Computed values

Calculations on MgCu2O3 [Pmmn] (+6.75% shear strain between [001] and [010]) with LAK yield an electronic density of states near the Fermi level (within about 0.4 eV) of 0.351 states/eV per atom.

With DFT (LDA), we obtain for BaMnNiAs2 [I-4m2] (↑↑ spin arrangement) an electronic density of states near the Fermi level (within about 0.4 eV) of 0.710 states/eV per atom and a largest on-site spin moment of 0.000 μ_B.

Calculations on Ge4SSe6Te [P3m1] with DFT (LDA) yield an electronic density of states near the Fermi level (within about 0.4 eV) of 0.372 states/eV per atom.

With HSE12s, we obtain for Hf9Ni11 [I4/m] (at 4 GPa) an electronic density of states near the Fermi level (within about 0.4 eV) of 0.455 states/eV per atom.